Cu2CdGeSe2Te2 (Fmm2) (-1.6% uniaxial strain parallel to [100]) was studied in DFT (r2SCAN), where its atomic volume equals 25.7 A^3/atom.